Computed values

According to r²SCAN, a (0001) surface slab of ZrSc<sub>3</sub> (about 8 Å thick, with Lu for the outermost Sc) has a work function φ of 3.88 eV.
At the r²SCAN level, the (100) surface of PdK<sub>2</sub>S<sub>2</sub> (Immm, #71) (5.4 Å film) (remark: doubtful) shows a work function φ of 2.71 eV.
According to GGA-PBEsol, the (11-20) surface of AuMn<sub>2</sub>C (R-3m, #166) (8.6 Å film) has a work function φ of 4.39 eV.
According to GGA-PBEsol, the (110) surface of Ir<sub>3</sub>Hf<sub>2</sub>Mg (P4/mmm, #123) (4.4 Å film) has a work function φ of 4.18 eV.
At the GGA-PBEsol level, Cl replacing Te (ClTe) (next to 2 Mn and 1 Ti) in a sheet of MnTi<sub>2</sub>Te<sub>6</sub> (1 in 18) shows a work function φ of 4.67 eV.
At the HSE level, the (110) surface of Ga<sub>3</sub>ZnCo<sub>4</sub> (P4/mmm, #123) (6.0 Å film) (remark: doubtful) shows a work function φ of 4.25 eV.
According to r²SCAN, the (100) surface of CuNiY (Pmma, #51) (10.0 Å film) has a work function φ of 3.62 eV.
At the HSE level, the (110) surface of Hf2InB2 (Cmmm) (6.1 Å film) shows a work function φ of 3.65 eV.